Simulation summary

Compound; Case; Theory; Remark; Work function [eV]
WS2; sheet; revPBE; -; 5.49
SnZrSe₄; atomically thin sheet, in-plane uniaxial ε = +4.8%, ⊥ shortest lattice translation; r²SCAN; doubtful; 6.10